## SiBrCl₂_ad → SiCl₂_ad + Br_ad on the (010) facet of ScSi terminated by both Sc and Si (axis lengths c < a < b)
rev-vdW-DF2 results
remark: not checked against measurements
surface reaction energy ΔE, each adsorbate in its own cell: -1.26 eV

## MoSi₂(110) surface step N(CH₃)₂(a) → CH₃NCH₂(a) + H(a) (tetragonal phase, Mo/Si-terminated)
RPBE//rev-vdW-DF2 results
remark: not checked against measurements
surface reaction energy ΔE, each adsorbate in its own cell: 0.01 eV

## reaction Al(CH3CH(CH2)CH3)2* + Ti(N(CH3)2)2Cl2* → Al(CH3CH(CH2)CH3)2Cl* + Ti(N(CH3)2)2Cl* on Al-terminated Al3Ti(110)
optB88-vdW//rev-vdW-DF2 results
remark: this method puts whole depositions too far uphill
surface reaction energy ΔE, each adsorbate in its own cell: 0.08 eV

## ligand-dissociation step Rh(cyclo[CCHCHCHCH])(C₂H₄)₂* ⟶ Rh(C₂H₄)₂* + cyclo[CCHCHCHCH]* at the Rh(100) surface
rev-vdW-DF2 results
remark: this method puts whole depositions too far uphill; an adsorbate's ring lies on the surface, and has nearly left its metal
surface reaction energy ΔE, each adsorbate in its own cell: 0.21 eV